{"formula": "BeCd3Te4", "sg": "I-42m", "case": "Ga substituting for Cd (site 1 of 2), 1 in 15", "xc": "PBEsol+D3(BJ)", "computed largest gap near EF [eV]": 0.752, "computed HOMO-LUMO gap [eV]": 0.000}
{"formula": "Ti3Ta2NbRu6", "sg": "I4/mmm, #139", "case": "neutral V_Ru center (next to 2 Nb, 2 Ta and 4 Ti), periodic cell with 24 atoms", "xc": "DFT-r2SCAN", "DOS near EF (about ±0.4 eV) [states/eV per atom]": 0.666}
{"formula": "CuPtSb", "sg": "Cmce, #64", "case": "(001) face, 9.7 Å thick", "xc": "DFT-HSE06", "computed band gap [eV]": 0.0}
{"formula": "Fe2NiB", "sg": "Pnma, #62", "case": "(100) face, 7.9 Å thick", "xc": "PET-OMat-S (machine-learned potential)", "E_surf [J m⁻²]": 3.0}
{"formula": "Ga4AlAsSb4", "sg": "Cm, #8", "case": "(010) face, 8.5 Å thick", "xc": "DFT-PBEsol", "computed band gap [eV]": 0.7}
{"formula": "InAlSe2", "sg": "Cc, #9", "xc": "DFT-r2SCAN", "computed minimum direct energy gap [eV]": 1.078}
{"formula": "VB2F8", "sg": "C2/m, #12", "case": "neutral F_i center, periodic cell with 33 atoms", "xc": "HISS", "remark": "doubtful", "computed largest gap near EF [eV]": 3.556}
{"formula": "Sr3GeO", "sg": "Imma", "case": "neutral Ge interstitial, 30-atom cell, from the pure elements", "xc": "r2SCAN+rVV10", "defect formation enthalpy ΔHf [eV]": 1.4}
{"formula": "Cr3NAs", "sg": "I4/mcm, #140", "case": "(100) face, 5.3 Å thick", "xc": "DFT-r2SCAN", "remark": "doubtful: the cells may be in different spin or electronic states, so their differences needn't come from the stated change", "DOS near EF (about ±0.2 eV) [states/eV per atom]": 0.243, "spin polarisation near the Fermi level [%]": 98.51, "maximum spin magnetic moment on a single atom [μB]": 2.790}
{"formula": "Na3LiCa4Tl4Sn4", "sg": "P-43m, #215", "xc": "PET-MAD-S 1.6 (machine-learned potential)", "highest zone-center phonon frequency of the computed cell [cm^-1]": 255.6, "E_mix (ref. NaCaTlSn and LiCaTlSn, both F-43m) [meV per atom]": -3.879}
{"formula": "InAlS2", "sg": "Pnma", "case": "neutral Al-on-In antisite, 32-atom cell", "xc": "DFT-HSE06", "computed largest gap near EF [eV]": 1.245, "computed HOMO-LUMO gap [eV]": 1.245}
{"formula": "Ni2AuSn4", "sg": "R-3m, #166", "case": "(11-20) face, 10.5 Å thick", "xc": "DFT-HSE06", "computed band gap [eV]": 0.0}
{"formula": "La3Au8Al3", "sg": "P-1, #2", "case": "neutral V_Au center (site 3 of 4), 28 atoms per supercell, pure elements as reference", "xc": "DFT-PBEsol", "defect formation enthalpy ΔHf [eV]": 1.7}
{"formula": "MgCdTeS", "sg": "Cm", "xc": "SOGGA", "effective mass of electrons [m0]": 0.15}
{"formula": "Ca3PClIBr", "sg": "Pmmm, #47", "xc": "PET-OMAD-S (machine-learned potential)", "incompressibility [GPa]": 38}
{"formula": "Sc5IrNi4", "sg": "P4/mmm, #123", "case": "(101) face, 9.2 Å thick", "xc": "r2SCAN+rVV10", "E_surf [J m⁻²]": 2.3}